First-principles data

PBEsol+DMFT gives MgNiSi (P4/nmm) a largest lasting moment of a d shell in the paramagnet of 0.049 μB, a largest instantaneous moment of a d shell of 0.940 μB and a mass enhancement of the quasiparticles of 1.121.